Calculated properties

According to optB88-vdW//rev-vdW-DF2, the reaction Ti(CH3NCH2)* → Ti* + CH3NCH2* on Si/Ti-terminated C54-TiSi2(131) (axes a < b < c) (remark: the same calculation in rev-vdW-DF2 missed its lab check; no saddle was found on the path) has an energy of the proposed path's top above the adsorbed reactant of 0.69 eV.

At the r²SCAN+rVV10//rev-vdW-DF2 level, the reaction Zr(MeCp)(CH3)* → Zr(CH3)* + (MeCp)* on Si-terminated ZrSi2(021) (axes c < a < b) (remark: the same calculation in rev-vdW-DF2 missed its lab check; no saddle was found on the path) shows an energy of the proposed path's top above the adsorbed reactant of 1.96 eV.

According to r²SCAN+rVV10//rev-vdW-DF2, Ir(CH2CHCH2)(CO)3* dissociation into Ir(CO)3* and CH2CHCH2* on Ir(111) with 5.6 preadsorbed NH per nm² (simulation cell of 1.61 nm² in the surface plane) (remark: the same calculation in rev-vdW-DF2 missed its lab check on clean surfaces' barriers; a bond is so stretched that an adsorbate may be little more than its pieces; a ligand is bound by another atom than usual; the layer rearranges into a higher form than its reference, and a lower one may exist; an adsorbed state may be short-lived; the layer has a lower arrangement that the search missed; the barrier may be far too high, as the path may not begin at the reactant's lowest pose; the search may have missed a lower arrangement of the layer; the barrier may be far too high, as the top wasn't joined to the reactant; no saddle, as the path falls straight to the products) has an energy of the proposed path's top above the adsorbed reactant of 1.00 eV.

According to optB88-vdW//rev-vdW-DF2, the reaction SiH2Cl2* → SiHCl2* + H* on Si-terminated NbSi2(10-12) precovered with 5.2 I per nm² (1.53 nm² cell) (remark: the same calculation in rev-vdW-DF2 missed its lab check on clean surfaces' barriers; the surface itself rearranges; the layer rearranges into a higher form than its reference, and a lower one may exist; the barrier may be far too high, as the top wasn't joined to the reactant; no saddle, as the path falls straight to the products) has an energy of the proposed path's top above the adsorbed reactant of 0.51 eV.

At the optB88-vdW//rev-vdW-DF2 level, O atom transfer from adsorbed CH2C(O)CHCC to the Al-terminated NiAl(100) surface, leaving CH2CCHCC* (remark: the same calculation in rev-vdW-DF2 missed its lab check; no saddle was found on the path) shows an energy of the proposed path's top above the adsorbed reactant of 0.70 eV.

At the r²SCAN+rVV10//rev-vdW-DF2 level, RhF4* → RhF3* + F* on C-precovered Al/Rh-terminated RhAl(110) (7.9 C/nm²) (simulation cell of 1.01 nm² in the surface plane) (remark: the same calculation in rev-vdW-DF2 missed its lab check on clean surfaces' barriers; the surface itself rearranges; the layer rearranges into a lower form than its reference; the layer has a lower arrangement that the search missed; counts from the reactant's rearranged layer; may include a further rebuilding of the surface; the layer is metastable; no saddle was found on the path; further bonds break past the saddle) shows an energy of the proposed path's top above the adsorbed reactant of 0.00 eV.

At the RPBE//rev-vdW-DF2 level, the reaction RuCl4* → RuCl3* + Cl* on Ru(0001) precovered with 7.9 NH per nm² (1.02 nm² cell) (remark: no saddle, and the path may rise further) shows an energy of the proposed path's top above the adsorbed reactant of 0.22 eV and an energy of the proposed path's top relative to the gas-phase reactant of -1.83 eV.

At the rev-vdW-DF2 level, the reaction MoO2(HBr)(NH2)Br* → MoO2(NH2)Br* + HBr* on Mo/N-terminated β-Mo2N(001) (remark: this method missed its lab check; the program warned about an electronic state; no saddle was found on the path) shows an energy of the proposed path's top above the adsorbed reactant of 0.28 eV.

According to rev-vdW-DF2, Hf(HF)NF2* formation from Hf(NH)F3* on Hf/N-terminated HfN(100) (remark: this method missed its lab check; probably too high; no saddle, and the path may rise further) has an energy of the proposed path's top above the adsorbed reactant of 3.00 eV.

According to optB88-vdW//rev-vdW-DF2, the MoBr4* → MoBr3* + Br* step on Si-terminated Mo3Si(110) at a CH3 precoverage of 7.4 nm⁻² (simulation cell of 1.35 nm² in the surface plane) (remark: the same calculation in rev-vdW-DF2 missed its lab check on clean surfaces' barriers; the layer has a lower arrangement that the search missed; the barrier may be far too high, as the top wasn't joined to the reactant; no saddle, as the path falls straight to the products) has an energy of the proposed path's top above the adsorbed reactant of 1.03 eV.

At the r²SCAN+rVV10//rev-vdW-DF2 level, the reaction Al(C2H5)2(dmap)* → Al(C2H5)2* + dmap* on Al/Cu-terminated η2-CuAl(001) (axes b < c < a) (dmap: 1-dimethylamino-2-propoxide) (remark: the same calculation in rev-vdW-DF2 missed its lab check; no saddle was found on the path) shows an energy of the proposed path's top above the adsorbed reactant of 0.99 eV and an energy of the proposed path's top relative to the gas-phase reactant of -1.39 eV.

According to RPBE//rev-vdW-DF2, the reaction Si2Cl6* → 2 SiCl3* on Ni/Si-terminated NiSi(111) precovered with 1.9 (EtCp) per nm² (simulation cell of 1.54 nm² in the surface plane) (remark: a lower path, on which other bonds change too, may exist; no saddle, and the path may rise further; the reactant is unbound in this method, so this means little) has an energy of the proposed path's top above the adsorbed reactant of 2.15 eV.